{"compound": "C2N4O4Te3", "space_group": "C2/c, no. 15", "system": "uniaxially strained by -1.2% along [010]", "method": "HSE06+D3", "lattice constant a [Å]": 14.39, "lattice constant b [Å]": 9.032, "lattice constant c [Å]": 9.233, "density [g/cm³]": 3.598, "mean distance to the nearest neighbour [Å]": 1.506, "shortest distance from O to its first shell of neighbours [Å]": 1.227}
{"compound": "strontium tungsten oxide (Sr2W3O8)", "space_group": "C2/m, no. 12", "method": "r²SCAN", "lattice constant a [Å]": 12.33, "lattice constant b [Å]": 5.864, "lattice constant c [Å]": 4.957, "density [g/cm³]": 8.167, "mean distance to the nearest neighbour [Å]": 2.086, "β of the conventional cell [°]": 104.1}
{"compound": "Cs2K4I5Br", "space_group": "Amm2, no. 38", "method": "HSE06", "lattice constant a [Å]": 7.400, "lattice constant b [Å]": 7.400, "lattice constant c [Å]": 21.82, "density [g/cm³]": 3.159, "mean distance to the nearest neighbour [Å]": 3.514, "shortest distance from K to its first shell of neighbours [Å]": 3.299}
{"compound": "lead cadmium tin sulfide (Pb2Cd3SnS6)", "space_group": "P3m1, no. 156", "method": "GGA-PBEsol", "lattice constant a [Å]": 3.975, "lattice constant c [Å]": 19.50, "density [g/cm³]": 6.611, "mean distance to the nearest neighbour [Å]": 2.796}
{"compound": "ordered Ge0.8Sn0.2S0.2Te0.8", "space_group": "R-3m, no. 166", "system": "at a pressure of 0.5 GPa", "method": "r²SCAN", "lattice constant a [Å]": 4.184, "lattice constant c [Å]": 51.22, "density [g/cm³]": 6.106, "mean distance to the nearest neighbour [Å]": 2.927, "shortest distance from Te to its first shell of neighbours [Å]": 2.967, "longest distance from Te to its first shell of neighbours [Å]": 3.123}
{"compound": "yttrium iron carbide (Y2Fe17C3)", "space_group": "R-3m, no. 166", "method": "GGA-PBE", "lattice constant a [Å]": 8.610, "lattice constant c [Å]": 12.49}
{"compound": "ZrTi6C2N5", "space_group": "Cm, no. 8", "system": "uniaxially strained by -2% along [010]", "method": "r²SCAN", "lattice constant a [Å]": 9.725, "lattice constant b [Å]": 4.229, "lattice constant c [Å]": 6.893, "density [g/cm³]": 5.593, "mean distance to the nearest neighbour [Å]": 2.102, "shortest distance from Ti to its first shell of neighbours [Å]": 2.072}
{"compound": "copper rhodium fluoride (CuRhF6)", "space_group": "R-3, no. 148", "method": "r²SCAN", "lattice constant a [Å]": 4.848, "lattice constant c [Å]": 13.49, "density [g/cm³]": 5.087, "mean distance to the nearest neighbour [Å]": 1.943}
{"compound": "Ta2TiMoSi4", "space_group": "Pmm2", "system": "+1% uniaxial strain along [010]", "method": "r²SCAN", "lattice constant a [Å]": 2.997, "lattice constant b [Å]": 7.991, "lattice constant c [Å]": 5.112, "density [g/cm³]": 8.381, "mean distance to the nearest neighbour [Å]": 2.599, "shortest distance from Mo to its first shell of neighbours [Å]": 2.566}
{"compound": "SnGeSe2", "space_group": "C2/m", "system": "-2% uniaxial strain along [0001]", "method": "r²SCAN", "lattice constant a [Å]": 7.159, "lattice constant b [Å]": 4.135, "lattice constant c [Å]": 7.025, "density [g/cm³]": 5.929, "mean distance to the nearest neighbour [Å]": 2.871, "shortest distance from Sn to its first shell of neighbours [Å]": 2.967}
{"compound": "Fe5PtCoNi3 intermetallic", "space_group": "P4mm, no. 99", "system": "-0.8% (001) biaxial strain", "method": "GGA-PBEsol", "lattice constant a [Å]": 2.537, "lattice constant c [Å]": 17.58, "density [g/cm³]": 10.41, "mean distance to the nearest neighbour [Å]": 2.478, "shortest distance from Fe to its first shell of neighbours [Å]": 2.451, "longest distance from Fe to its first shell of neighbours [Å]": 2.660}
{"compound": "Ag2CdSiS3Te", "space_group": "Cm, no. 8", "method": "HSE06", "lattice constant a [Å]": 8.254, "lattice constant b [Å]": 7.975, "lattice constant c [Å]": 7.163, "density [g/cm³]": 4.919, "mean distance to the nearest neighbour [Å]": 2.344, "β of the conventional cell [°]": 123.8}
{"compound": "La4AgPdSn8", "space_group": "Cm", "method": "r²SCAN", "lattice constant a [Å]": 9.090, "lattice constant b [Å]": 9.025, "lattice constant c [Å]": 9.747, "density [g/cm³]": 7.344, "mean distance to the nearest neighbour [Å]": 2.898, "β of the conventional cell [°]": 103.5}
{"compound": "downeyite (selenium dioxide)", "lab value": "a = 8.364, c = 5.064 Å (tetragonal), density 4.161 g/cm³ (selenolite, tetragonal, 299 K, X-ray diffraction)", "method": "r2SCAN+D3(BJ)", "lattice constant a [Å]": 8.289, "lattice constant c [Å]": 5.069, "density [g/cm³]": 4.232}
{"compound": "bromoform (CHBr3)", "space_group": "P63, no. 173", "method": "r2SCAN+D3(BJ)", "lattice constant a [Å]": 6.292, "lattice constant c [Å]": 6.950, "density [g/cm³]": 3.523, "mean distance to the nearest neighbour [Å]": 1.594}
{"compound": "ScFeGe", "space_group": "I4/mmm", "system": "no spin", "method": "GGA-PBEsol", "lattice constant a [Å]": 3.887, "lattice constant c [Å]": 12.48, "density [g/cm³]": 6.109, "mean distance to the nearest neighbour [Å]": 2.511}